According to r2SCAN+D3(BJ)-ATM+SOC, the (010) surface of zirconium palladium silicide ZrPd₂Si₂ (space group Cmc2₁) (slab thickness = 16.8 Å) (remark: doubtful: it includes the strain energy of another functional's geometry) has a surface energy γ of 2.2 J/m2. According to r2SCAN-L, a neutral Co vacancy (site 3 of 3) in Y2FeCo3Si4 (space group P-4m2) (40-atom cell, from the pure elements) (remark: doubtful: it includes the strain energy of another functional's geometry) has a formation energy E_f of 1.8 eV. At the r2SCAN+D3(BJ) level, Hf substituting for Sc (site 2 of 3) in LaSc3Zn4 (space group P4/mmm) (1 in 12) shows an energy of substitution of 0.8 eV. At the DFT (r2SCAN) level, the cadmium lead phosphide CdPbP₂ (space group I4̄2d) shows a compression modulus of 56 GPa. At the SCAN level, a germanium atom occupying an oxygen lattice site (site 3 of 3) in calcium metavanadate (CaV₂O₆) (space group C2/m) (site fraction 1/18) shows a total spin moment per cell of 4 μB. At the DFT-PBEsol level, a neutral sulfur antisite on the indium site (next to 1 Ga and 3 Se) in a sheet of ordered In₀.₇₅Ga₀.₂₅Se₀.₇₅S₀.₂₅ (32-atom simulation cell) (remark: doubtful) shows an ionization potential of 5.8 eV. At the SG4 level, a niobium atom occupying a tantalum lattice site in ordered Zr₀.₅Ti₀.₅TaSi₄ (space group C2) (site fraction 1/6) (remark: doubtful: it includes the strain energy of another functional's geometry) shows an energy of substitution of -0.4 eV. At the PET-OMat-S+D3(BJ) (machine-learned potential) level, VTeI (space group P2₁/m) (remark: without LO-TO splitting) shows a highest Γ-point phonon frequency of 279 cm⁻¹. According to MS1, Mg2Zn3S3Te2 (space group R3m) (remark: doubtful: it includes the strain energy of another functional's geometry) has a ΔEf of -0.9 eV atom⁻¹. At the DFT (r2SCAN) level, a neutral La-on-Y antisite (site 1 of 2) in La12Y3In (space group P4/mmm) (32-atom cell) shows a mean outward displacement of first-shell atoms from the defect site of 0.004 Å and a maximum host-atom displacement of 0.018 Å. At the r2SCAN+SOC level, iridium monoboride (IrB) (space group Cmcm) shows a calculated electronic band gap of 0.0 eV. At the DFT-PBEsol level, the (101̄0) surface of Nb₂Cu₃Al intermetallic (space group P6₃/mmc) (slab thickness = 12.8 Å) (remark: doubtful: a missing or small moment may come from starting with too little spin, or none) shows a magnetic moment of 0.0 μB per atom. At the DFT-PBEsol level, a neutral vacant iridium site in IrCo intermetallic (space group I4₁/amd) (36-atom simulation cell) (remark: doubtful) shows a total spin moment per cell of 17.79 μB. According to DFT (LDA), the (110) surface of NiAgAl₂ intermetallic (space group P4/mmm) (slab thickness = 6.1 Å) (remark: doubtful) has a density of states N(E) averaged over approximately EF ± 0.2 eV of 0.254 states/eV per atom. According to DFT (r2SCAN), the (001) surface of HfNbSn (space group I4/mmm) (15.2 Å film) has a density of states N(E) averaged over approximately EF ± 0.2 eV of 0.429 states/eV per atom. At the DFT-PBEsol level, a copper atom occupying a nickel lattice site in nickel hafnium germanide Ni₂HfGe₂ (space group I4/mmm) (x_Cu = 25%) shows a density of states N(E) averaged over approximately EF ± 0.4 eV of 0.479 states/eV per atom. According to DFT (r2SCAN), ordered FeSi₁.₇₅Ge₀.₂₅ (space group Imm2) has a calculated electronic band gap of 0.5 eV. At the OFR2 level, a zirconium atom occupying an aluminum lattice site (site 1 of 2) in D022 titanium trialuminide (site fraction 1/27) (remark: doubtful: it includes the strain energy of another functional's geometry) shows an energy of substitution of 0.4 eV. At the DFT (r2SCAN) level, a lead atom occupying an indium lattice site (6-fold site) in Ni₂Ag₂In₅Bi intermetallic (space group P3m1) (site fraction 1/15) shows a density of states N(E) averaged over approximately EF ± 0.4 eV of 0.415 states/eV per atom. According to DFT (r2SCAN), NbCu₄ intermetallic (space group I4/m) has a mean atomic volume of 13 Å³/atom. According to HSEsol, the (0001) surface of NpCl3 (space group P63/m) (4.2 Å film) has a magnetic moment of 1.0 μB per atom. At the hybrid DFT (HSE06) level, In substituting for Ge in Zn2GeSiN4 (space group I-4) (1 in 4) (remark: doubtful: it includes the strain energy of another functional's geometry) shows an energy of substitution of 3.6 eV. At the DFT (r2SCAN) level, the (010) surface of Ni₃CuSn₃ intermetallic (space group Cm) (slab thickness = 8.1 Å) shows an electron work function of 4.5 eV. At the DFT (r2SCAN) level, N substituting for C (site 2 of 7) in TaSi6C7 (space group R3m) (14.3% N) shows a density of states N(E) averaged over approximately EF ± 0.4 eV of 0.153 states/eV per atom.